ordered Ge0.25Si0.75 in R3m, #160, (11-20) slab, 9.7 Å film, hydrogen-capped | DFT (PBEsol) | EA 3.6 eV